Computed values

transition-state theory on optB88-vdW//r²SCAN+rVV10 predicts that the reaction MoO2Cl2 → MoO2Cl* + Cl* at a full inhibitor layer of (dimethylamino)trimethylsilane (bound by SiMe3(NMe2) → SiC4H12N* + CH3*; 0.9 per nm²) on pristine amorphous Al2O3 (1.11 nm² periodic slab, gas held at 10 Pa) (remark: not checked against measurements; one patch of a glass that a learned potential made; the product can fall back, so it assumes a further step that takes 1 s; with estimated vibrations) has a log10 of the net rate per site in s⁻¹, ignoring competing reactions (250 °C) of -5.8, a log10 of the net rate per site in s⁻¹, ignoring competing reactions (400 °C) of -6.5 and a log10 of the net rate per site in s⁻¹, ignoring competing reactions (550 °C) of -8.0. transition-state theory on rev-vdW-DF2//r²SCAN+rVV10 predicts that the reaction SiH3(NiPr2) → SiH2(NiPr2)* + H* (SiH3(NiPr2) = (diisopropylamino)silane) at a full inhibitor layer of aniline (bound by aniline → C6H6N* + ½ H2; 1.9 per nm²), less one molecule per cell, on bare Ru(0001) surface (1.57 nm² periodic slab, gas held at 10 Pa) (remark: not checked against measurements; an upper limit; other bonds change too; with estimated vibrations) has a log10 of the net rate per site in s⁻¹, ignoring competing reactions (150 °C) of 4.3, a log10 of the net rate per site in s⁻¹, ignoring competing reactions (250 °C) of 4.3 and a log10 of the net rate per site in s⁻¹, ignoring competing reactions (350 °C) of 4.3. transition-state theory on r²SCAN+rVV10 gives the reaction O-H* + APTES → O-Si(OEt)2(C3H8N)* + EtOH (APTES = (3-aminopropyl)triethoxysilane) on amorphous SiO2 with 4.1 OH per nm² (1.45 nm² cell, gas at 10 Pa) (remark: this method missed its lab check on sticking probabilities; a lower path may exist; one patch of a glass that a learned potential made; the slab has a lower form; with estimated vibrations) a log10 of the net rate per site in s⁻¹, ignoring competing reactions (150 °C) of -1.1, a log10 of the net rate per site in s⁻¹, ignoring competing reactions (250 °C) of 0.1, a log10 of the net rate per site in s⁻¹, ignoring competing reactions (350 °C) of -0.7 and a log10 of the net rate per site in s⁻¹, ignoring competing reactions (450 °C) of -1.2. transition-state theory on HSE06-D3(BJ)//r²SCAN+rVV10 gives the reaction Ru(dmbd)(CO)3 → Ru(dmbd)(CO)2* + CO (Ru(dmbd)(CO)3 = tricarbonyl(2,3-dimethylbutadiene)ruthenium) at a full inhibitor layer of acetic acid (bound by AcOH + NH2* → C2H3O2* + NH3; 4.3 per nm²) on amorphous Si3N4 surface with 4.3 NH2 nm⁻² and 4.3 NH nm⁻² (1.16 nm² periodic slab, gas held at 10 Pa) (remark: not checked against measurements; a spectator ligand has slipped on or left its metal; its edge-sharing tetrahedra may be unusually reactive; one patch of a glass that a learned potential made; the slab has a lower form; with estimated vibrations) a log10 of the net rate per site in s⁻¹, ignoring competing reactions (150 °C) of -25.0, a log10 of the net rate per site in s⁻¹, ignoring competing reactions (250 °C) of -20.3 and a log10 of the net rate per site in s⁻¹, ignoring competing reactions (350 °C) of -17.1. transition-state theory on rev-vdW-DF2//r²SCAN+rVV10 gives the reaction MoCl5 → MoCl4* + Cl* at a full inhibitor layer of methanesulfonic acid (bound by MeSO3H → CH3SO3* + ½ H2; 5.9 per nm²), less one molecule per cell, on bare Mo(110) surface (1.54 nm² periodic slab, gas held at 10 Pa) (remark: not checked against measurements; a higher saddle may lie on the way; an unconfirmed saddle; each molecule is taken to wait as the bound ion; the adsorbed precursor is ionized, so this holds only at about one per cell; the product can fall back, so it assumes a further step that takes 1 s; the reference layer relaxed to a lower form; with estimated vibrations) a log10 of the net rate per site in s⁻¹, ignoring competing reactions (250 °C) of -16.2, a log10 of the net rate per site in s⁻¹, ignoring competing reactions (400 °C) of -12.8 and a log10 of the net rate per site in s⁻¹, ignoring competing reactions (550 °C) of -10.7. transition-state theory on r²SCAN+rVV10 gives the reaction Ru(EtCp)2 → C14H17Ru* + H* (by C-H scission, on the surface's metal atoms; Ru(EtCp)2 = bis(ethylcyclopentadienyl)ruthenium) at a full inhibitor layer of methanethiol (bound by MeSH → CH3S* + ½ H2; 6.2 per nm²), less one molecule per cell, on bare TiN(100) (1.78 nm² cell, gas at 10 Pa) (remark: not checked against measurements; a higher saddle may lie on the way; assumes that the H is carried off; with estimated vibrations) a log10 of the net rate per site in s⁻¹, ignoring competing reactions (150 °C) of -23.3, a log10 of the net rate per site in s⁻¹, ignoring competing reactions (250 °C) of -19.0 and a log10 of the net rate per site in s⁻¹, ignoring competing reactions (350 °C) of -16.1. transition-state theory on r²SCAN+rVV10 predicts that the reaction O-H* + Ru(tmm)(CO)3 → O-Ru(CO)3(tmm·H)* (Ru(tmm)(CO)3 = tricarbonyl(trimethylenemethane)ruthenium) at a full inhibitor layer of trimethoxy(propyl)silane (bound by Si(nPr)(OMe)3 + H* → SiC5H13O2* + CH4O; 2.5 per nm²) on a-HfO2 (6.7 OH/nm²) (1.19 nm² periodic slab, gas held at 10 Pa) (remark: not checked against measurements; from a constrained structure, not a true saddle; one patch of a glass that a learned potential made; the final products' energy is unknown; with estimated vibrations) has a log10 of the net rate per site in s⁻¹, ignoring competing reactions (150 °C) of -40.3, a log10 of the net rate per site in s⁻¹, ignoring competing reactions (250 °C) of -32.9 and a log10 of the net rate per site in s⁻¹, ignoring competing reactions (350 °C) of -27.9. transition-state theory on r²SCAN+rVV10 predicts that the reaction MoOCl4 → MoOCl3* + Cl* at a full inhibitor layer of aniline (bound by aniline → C6H6N* + ½ H2; 2.0 per nm²), less one molecule per cell, on bare W(110) surface (1.48 nm² periodic slab, gas held at 10 Pa) (remark: not checked against measurements; the product can fall back, so it assumes a further step that takes 1 s; with estimated vibrations) has a log10 of the net rate per site in s⁻¹, ignoring competing reactions (250 °C) of 3.6, a log10 of the net rate per site in s⁻¹, ignoring competing reactions (400 °C) of 2.9 and a log10 of the net rate per site in s⁻¹, ignoring competing reactions (550 °C) of 2.4. transition-state theory on rev-vdW-DF2//r²SCAN+rVV10 gives the reaction [C4H9S]* + Hf(NMe2)4 → NMe2* + [C4H9S]Hf(NMe2)3* (Hf(NMe2)4 = tetrakis(dimethylamido)hafnium) at a full inhibitor layer of diethyl sulfide (bound by Et2S → C4H9S* + ½ H2; 2.7 per nm²), less one molecule per cell, on bare Cu(111) surface (1.48 nm² periodic slab, gas held at 10 Pa) (remark: not checked against measurements; the product can fall back, so it assumes a further step that takes 1 s; with estimated vibrations) a log10 of the net rate per site in s⁻¹, ignoring competing reactions (150 °C) of -25.3, a log10 of the net rate per site in s⁻¹, ignoring competing reactions (250 °C) of -24.0 and a log10 of the net rate per site in s⁻¹, ignoring competing reactions (350 °C) of -23.1. transition-state theory on HSE06-D3(BJ)//r²SCAN+rVV10 gives the reaction O-H* + RuCpEt(CO)2 → O-RuEt(CO)2* + CpH (RuCpEt(CO)2 = dicarbonyl(cyclopentadienyl)(ethyl)ruthenium) on hydroxylated monoclinic ZrO2(-111), with 4.5 bridging OH per nm² (1.33 nm² cell, gas at 10 Pa) (remark: r2SCAN+rVV10 missed its lab check on sticking probabilities) a log10 of the net rate per site in s⁻¹, ignoring competing reactions (150 °C) of -8.9, a log10 of the net rate per site in s⁻¹, ignoring competing reactions (250 °C) of -6.6, a log10 of the net rate per site in s⁻¹, ignoring competing reactions (350 °C) of -5.0 and a log10 of the net rate per site in s⁻¹, ignoring competing reactions (450 °C) of -3.8. transition-state theory on ωB97M-V//r²SCAN+rVV10 gives the reaction C3H9OSi* + H2O → C3H10OSi + OH* at a full inhibitor layer of (dimethylamino)trimethylsilane (bound by SiMe3(NMe2) + H* → SiC3H9* + C2H7N; 3.4 per nm²) on a-TiO2 (4.1 OH/nm²) (1.46 nm² periodic slab, gas held at 10 Pa) (remark: r2SCAN+rVV10 missed its lab check on layers' densities and losses; one patch of a glass that a learned potential made) a log10 of the net rate per site in s⁻¹, ignoring competing reactions (150 °C) of -3.9, a log10 of the net rate per site in s⁻¹, ignoring competing reactions (250 °C) of -3.0, a log10 of the net rate per site in s⁻¹, ignoring competing reactions (350 °C) of -2.4 and a log10 of the net rate per site in s⁻¹, ignoring competing reactions (450 °C) of -1.9. transition-state theory on rev-vdW-DF2//r²SCAN+rVV10 gives the reaction Ge2H6 → GeH2(GeH3)* + H* on p(2×2) asymmetric-dimer structure of clean Si(100) (1.18 nm² periodic slab, gas held at 10 Pa) (remark: this method missed its lab check on sticking probabilities; a lower path may exist; with estimated vibrations) a log10 of the net rate per site in s⁻¹, ignoring competing reactions (150 °C) of 4.3, a log10 of the net rate per site in s⁻¹, ignoring competing reactions (250 °C) of 4.2, a log10 of the net rate per site in s⁻¹, ignoring competing reactions (350 °C) of 4.1 and a log10 of the net rate per site in s⁻¹, ignoring competing reactions (450 °C) of 3.7. transition-state theory on rev-vdW-DF2//r²SCAN+rVV10 gives the reaction SiMe3(NMe2) → C5H14NSi* + H* (by C-H scission; SiMe3(NMe2) = (dimethylamino)trimethylsilane) on bare Co(0001) surface (0.84 nm² periodic slab, gas held at 10 Pa) (remark: this method missed its lab check on sticking probabilities; assumes that the H is carried off) a log10 of the net rate per site in s⁻¹, ignoring competing reactions (150 °C) of 3.8, a log10 of the net rate per site in s⁻¹, ignoring competing reactions (250 °C) of 3.0, a log10 of the net rate per site in s⁻¹, ignoring competing reactions (350 °C) of 2.5 and a log10 of the net rate per site in s⁻¹, ignoring competing reactions (450 °C) of 2.1.